formula	symmetry	system	method	remark	result
amorphous Al2O3 on amorphous SiO2	-	interstitial O (charge 0; 0.4 Å into the amorphous SiO2 from the interface; nearest its centre are O at 0.0 Å, Si at 1.6 Å and Al at 1.7 Å) in a stack	PBEsol on HSE06 geometries	atoms' shifts narrowly missed their lab check; one small model of the interface; includes a wider rearrangement of the stack; atoms move off their sites; a lower structure may be missing	defect-induced O 1s core-level binding-energy shift without final-state effects, for an individual atom 2.7 Å from the defect centre -0.15 eV; defect-induced initial-state O 1s binding-energy shift for one atom 2.8 Å from the defect center (lower-valued of 2 site types at that distance) 0.27 eV; initial-state ΔBE(O 1s) due to the defect (single atom, higher ΔBE of 2 site types 2.8 Å from defect center) 2.68 eV; defect-induced O 1s core-level binding-energy shift without final-state effects, for an individual atom 3.0 Å from the defect centre 0.01 eV; defect-induced O 1s core-level binding-energy shift without final-state effects, for an individual atom 3.1 Å from the defect centre -0.20 eV; defect-induced Al 2p core-level binding-energy shift without final-state effects, for an individual atom 3.2 Å from the defect centre -0.02 eV
monoclinic HfO2	P2_1/c	technetium atom occupying a hafnium lattice site, charge -1, spin 1, about C1 symmetry, nucleus: Tc with 6 O at 2.00 to 2.23 Å, part of the defect and with the most spin	PBEsol on HSE06 geometries	not checked against measurements	C_Q(⁹⁹Tc) -50.6 MHz
uncovered (110) face of tungsten	-	F atom (in F3W; bonded to W) of the adsorbed product of the step WF4* → WF3* + F* (earlier: WF6 dissociates at its bond to F, then the fragment gives F to the face), surface coverage 0.88 nm⁻²	RPBE ΔSCF on r2SCAN+rVV10 geometries	its lab check passed, but had no case like this; the product may have lower forms	F 1s binding energy (referenced to the Fermi level, calibrated to one measured line) 683.48 eV
reaction Ir(hfac)(CO)2* → Ir(CO)2* + hfac* on Ir(111) precovered with 7.4 Si per nm²	-	1.61 nm² cell, hfac: hexafluoroacetylacetonate	harmonic transition-state theory on r2SCAN+rVV10//rev-vdW-DF2	the same calculation in rev-vdW-DF2 missed its lab check on clean surfaces' barriers; only an estimate, as no saddle converged; may be too fast, as any rise to the separated fragments isn't counted	log₁₀ of the surface reaction probability per collision from the gas phase at 300 °C 0.0
Si	-	gallium substitutional next to nickel in an interstitial position, charge 0, spin 1/2, about Cs symmetry, nucleus: Si with 4 Si at 2.34 to 2.46 Å and 1 Ni at 2.36 Å, 2.36 Å from the atom with the most spin, mean of 2 alike	DFT-HSE06	the isotropic part lacks core polarization	²⁹Si isotropic hf coupling (A_xx + A_yy + A_zz)/3 15.9 MHz; anisotropic ²⁹Si hyperfine constant b (A∥ = a + 2b) 1.36 MHz
atomic Cl on Si-terminated tetragonal MoSi2(112) with 1.8 C6H6 per nm² preadsorbed	-	1.65 nm² of surface per periodic cell	RPBE//rev-vdW-DF2	the same calculation in rev-vdW-DF2 missed its lab check on clean surfaces; an adsorbed state may be short-lived	adsorption energy E_ads (negative = bound) -3.28 eV
Cu	Fm-3m	Zn-Cl pair (Zn on Cu's site and Cl on Cu's site), 108-site supercell, 3.60 Å apart, on lattice sites 3.57 Å apart, sharing 4 host neighbours	DFT-r2SCAN	this method missed its lab check on indium's pairs in Cu and Ag	binding energy (positive for attraction) 0.004 eV
OZn	-	indium atom occupying a zinc lattice site next to a nitrogen atom occupying an oxygen lattice site, q = +1, S = 1/2, approximately C1 symmetry	r2SCAN on HSE06 geometries	-	integrated spin density summed over all In sites 0.00 electrons; integrated spin density summed over all N sites 0.59 electrons; integrated spin density summed over all O sites 0.28 electrons; integrated spin density summed over all Zn sites 0.14 electrons
cubic SrTiO3 (Pm-3m) with a 4.17% Cl fraction on the O sublattice (2.1×10²¹ cm⁻³)	-	periodic charge-neutral doping, pristine r2SCAN lattice constants, SOC not included	LAK on r2SCAN geometries	not checked against measurements; forms that distort the whole host were lower	E_F − E_CBM of the pure host at equal electron concentration with a homogeneous compensating background charge 0.221 eV
beta-Ga2O3	C2/m	Pd on Ga's site, octahedral Ga site, charge +1, no free-carrier scattering, 1e20 defects/cm³	PBEsol (partly with r2SCAN force constants) + T-matrix and Boltzmann transport	the same calculation in r2SCAN missed its lab check on dopants that give free carriers; the defect's scattering is probably a little low; the longest shear waves are probably too slow	mean phonon-defect scattering rate τ⁻¹ at a frequency of 1 THz 0.19 ns⁻¹
In-Ga-O in the amorphous phase (In:Ga at. ratio 1:1)	-	O atom (neighbours Ga at 1.88 Å (which has 4 O), In at 2.08 Å (4 O), In at 2.13 Å (4 O); 2.35 Å from the defect) at an O vacancy (charge 0; the missing O was bonded to 3 In and 1 Ga; nearest metals In at 1.6 Å, In at 2.0 Å, Ga at 2.4 Å, In at 2.4 Å and In at 3.7 Å), broadened by 1 eV, energy scale aligned to the experimental peak of ZnO	LAK with a full core hole on r2SCAN geometries	not checked against measurements; a learned potential made the glass	cross section at the 1st of 2 maxima in the O K-edge NEXAFS spectrum 0.93 Mb; X-ray absorption cross-section σ at the 2nd of 2 O K-edge peaks 0.74 Mb
amorphous phase of TiSi2O6	-	reaction Ti-O + NH3 → Ti-NH2 + H-O of one molecule with one Ti-O bond, one bond selected for low product energy, r = 2.18 Å, CN(attacked Ti) = 6 O, CN(leaving O) = 3 Ti, angles to the bond at the leaving atom 92° and 98°	PBE0-D3(BJ) on r2SCAN+rVV10 geometries	the same calculation in r2SCAN+rVV10 missed its lab check on reaction energies; a learned potential made the glass; other bonds change too; the search is unsure in glasses with a metal	overall reaction energy from the free gas molecule and guest-free glass to the product (negative if downhill) -1.09 eV
Si vacancy with added H near the interface of HfO2/SiO2 on Si(001)	-	top interface SiO2/Si(001), no. 1, 3.0 Å on the Si side	DFT-HSE06	one site in one model; this method missed its lab check	29Si isotropic hyperfine interaction at the main spin-bearing atom, charge state -2 -520.5 MHz
Al	Fm-3m	freestanding (111) thin film (t = 0.69 nm), 3-monolayer film, J ∥ [10-1], 300 K	PBEsol on rescaled r2SCAN geometries	not checked against measurements	ballistic electrical conductance per unit width with a rigid -0.1 eV shift of the Fermi level 11.3 G₀/nm
amorphous In-Zn oxide (In:Zn = 2:1)	-	In atom (with a share of the trapped electrons; neighbours O at 2.12, 2.16, 2.24 and 2.26 Å; nearest metal In at 2.92 Å; 2.81 Å from the defect) at interstitial H (charge -1; as a hydroxyl; nearest metals Zn at 2.5 Å, Zn at 2.6 Å, Zn at 2.6 Å, In at 2.7 Å and In at 2.8 Å)	LAK ΔSCF on r2SCAN geometries	not checked against measurements; a learned potential made the glass; it may ionize in a larger cell; metals trap two of the electrons, and in HSE06 such forms are almost never as stable as charge +1; without the cell's charged background, about 0.2 eV higher per unit of positive charge	In 3d XPS binding energy shift vs. the mean over In atoms in the defect-free film -0.27 eV
the reaction Ta(CH3)3(NH)Cl2* → Ta(CH3)2(NH)Cl2* + CH3* on N-terminated ε-TaN(10-11)	-	-	r2SCAN+rVV10//rev-vdW-DF2	the same calculation in rev-vdW-DF2 missed its lab check	activation energy from the adsorbed reactant 0.15 eV
Mo	Im-3m	cleavage through a sheet of Sn on Mo sites in the (100) plane, 2.52 Sn per nm² or 1 per 4 primitive cells of the plane, neutral cell, cut between atomic planes 1.58 Å apart	DFT-r2SCAN	this method missed its lab check; r2SCAN probably overstates the clean faces' magnetism	relaxed ΔW_sep per Sn atom (bulk-to-surface E_seg, negative if embrittling) -2.92 eV; relative change in relaxed cleavage energy compared with the pristine crystal -17.3 %
TS3 for Si–N cleavage in Si(NH2)(OH)2-N(SiH3)2 (Si3N4 cluster model) by H2PO4⁻ in water	-	3 further explicit waters, etchant at 1 mol/L, associative path; at this point: Si-N breaks	B3LYP-D4/C-PCM	-	Si–N distance to the leaving group 2.437 Å; imag. freq. (abs. value) 169 1/cm
4H-CSi	-	arsenic atom occupying a silicon lattice site next to a sulfur atom occupying a carbon lattice site, lowest formation energy configuration for each q	DFT-r2SCAN	the pair may not be bound; its two charges lie on unlike sites or axes; not checked against measurements	(3+/2+) level relative to the valence band maximum 0.88 eV; rate of change with pressure of E_T − E_V for the (+3/+2) level 9 meV/GPa; pressure derivative of the (+3/+2) level depth below the conduction-band minimum -6 meV/GPa
Ga-Zn-O in the amorphous phase (Ga:Zn at. ratio 1:2)	-	O atom (bonded to 1 Ga and 3 Zn; 2.83 Å from the defect) at interstitial H (charge -1; as H on metal; nearest metals Zn at 1.7 Å, Ga at 1.8 Å, Ga at 2.7 Å, Zn at 2.8 Å and Zn at 3.0 Å)	DFT-r2SCAN	not checked against measurements; a learned potential made the glass; usually not the lowest form at this charge; includes a lasting rearrangement of the glass; without the cell's charged background, about 0.2 eV higher per unit of positive charge; with the core hole its sign may differ	initial-state O 1s binding energy relative to the average for oxygen in the defect-free film 0.31 eV; initial-state O 1s core-level binding energy shift relative to the same atom in the defect-free structure -0.27 eV
fluorinated anatase TiO2(001), with 4.7 terminal F per nm², after adsorbing 0.8 HF per nm²	-	reaction HF(g) → HF(surface, split or whole), 1.28 nm² cell	rev-vdW-DF2//r2SCAN+rVV10	not checked against measurements; a rebuilt layer, which a real surface needn't reach	mean ΔE_rxn from zero up to this coverage -0.89 eV
gas-phase oxidative addition of CH3OH to IrH(CO)3 to form IrH2(CH3O)(CO)3	-	-	transition-state theory with Eckart tunneling on ωB97M-V//ωB97X-D3(BJ)	this method missed its lab check on rates; may be far slower at low pressure	log10 of the ratio of reaction rate to collision rate at 100 °C in the high-pressure limit -22.4; log10 of the ratio of reaction rate to collision rate at 200 °C in the high-pressure limit -19.0; log10 of the ratio of reaction rate to collision rate at 300 °C in the high-pressure limit -16.6; log10 of the ratio of reaction rate to collision rate at 400 °C in the high-pressure limit -14.9
GaAs(100)-(2×2), ending in As dimers with one H each	-	N atom (in C5H16NSi, which has no bond to the surface; bonded to H, 2 C and Si) of reacted SiMe3(NMe2) (turned into C5H16NSi (with H from the slab, with no bond to the surface)), coverage 0.78 per nm²	HSE06 ΔSCF on r2SCAN+rVV10 geometries	not checked against measurements; other products may be lower	E_B(N 1s) − E_B(N 1s of N bonded to 2 C and one Si in SiMe3(NMe2) gas) 2.43 eV
gaseous GeH(NH2)3	-	name: triaminogermane	binary-encounter-Bethe (BEB) theory on Hartree-Fock orbitals with an ωB97M-V threshold	this method missed its lab check	maximum total EI cross section 11.1 Å²
splitting of surface-bound H2O2 into 2 surface-bound OH fragments on the (111) face of rhodium already carrying 3.0 PF3 per square nanometer	-	1.01 nm² of surface per periodic cell	r2SCAN+rVV10//rev-vdW-DF2	the same calculation in rev-vdW-DF2 missed its lab check on clean surfaces' barriers; the slab's lower magnetic state isn't used	activation energy from the adsorbed reactant 0.10 eV; E_TS − E(separately adsorbed products) 3.25 eV
O vacancy plus N close to the interface between Al2SiO5 and the (0001) face of GaN	-	Al2SiO5/GaN interface #1 (Ga-polar, (0001)), 0.8 Å on the amorphous Al2SiO5 side	TASK	one site in one model; a metastable level in HSE06; the same calculation in HSE06 missed its lab check	defect transition level (+2/+1) above E_V of GaN 1.09 eV
Os	P6_3/mmc	titanium substitutional	optB86b-vdW on r2SCAN geometries	not checked against measurements	dissolution energy of Ti, referenced to bulk Ti -1.15 eV
α-cristobalite SiO2(101) with a single-silanol density of 4.9 nm⁻²	-	band of the bend of OH bonded to B (mixed with the Si-O stretch of O bonded to B and Si; B-O stretch of O bonded to B and Si; the highest in wavenumber of 3 such; one mode per cell) at the reacting site before the step B-O-H* + Hf(NMe2)4 → B-O-Hf(NMe2)3* + HNMe2 (earlier: BCl3 binds at O-H and loses Cl as HCl, then H2O replaces the grafted group's Cl with OH, releasing HCl (twice)), cell covering 1.6 square nanometres	r2SCAN+rVV10	-	fraction of the band's vibrational character from the assigned motion 38 %
BN	F-43m	Cl on N's site, neutral	PBEsol (partly with r2SCAN force constants) + T-matrix and Boltzmann transport	the same calculation in r2SCAN missed its lab check; from a small supercell, whose images affect the defect strongly	defect concentration for a 10% reduction in lattice thermal conductivity at 300 K 3.5e+18 cm⁻³; defect concentration for a 50% reduction in lattice thermal conductivity at 300 K 5.9e+19 cm⁻³
Si vacancy near the SiO2/4H-SiC(1-100) interface	-	in 4H-SiC, 1.9 Å from interface 1, site coordinated by 4 C	TASK	one site in one model; the same calculation in HSE06 missed its lab check	effective electron correlation energy, U_eff, of the defect in charge state -2 0.67 eV; effective electron correlation energy, U_eff, of the defect in charge state -3 0.64 eV
reaction HCl* → Cl* + H* on Al/Rh-terminated RhAl(110) precovered with 7.9 P per nm²	-	1.01 nm² of surface per periodic cell	rev-vdW-DF2	this method missed its lab check on clean surfaces' barriers; the layer has a lower arrangement that the search missed; the surface itself rearranges; the search may have missed a lower arrangement of the layer	activation energy from the adsorbed reactant 0.02 eV; apparent activation barrier, referenced to the gas-phase reactant -0.37 eV
clean amorphous Al2O3 surface	-	etch step *Al + *OH + HBr(g) → *Al-Br + H2O(g) (HBr turning OH into H2O; once the site has reacted with 1 HBr), at a site with one Al that starts bonded to O at 1.78, O at 1.78, O at 1.86, O at 1.89 and O at 1.90 Å, 1.11 nm² cell	r2SCAN+rVV10	one patch of a glass that a learned potential made	Al-Br distance at the transition state (a bond that the reaction forms) 2.67 Å; O-H distance at the transition state (a bond that the reaction forms) 1.25 Å; bromine–hydrogen separation in the transition state for the bond that breaks 1.66 Å; O···Al distance in the TS, shorter of the two bonds that break 1.84 Å; O-Al distance at the TS (longer of the two bonds cleaved) 2.22 Å; lower-bound value of the transition structure's imaginary frequency 325 1/cm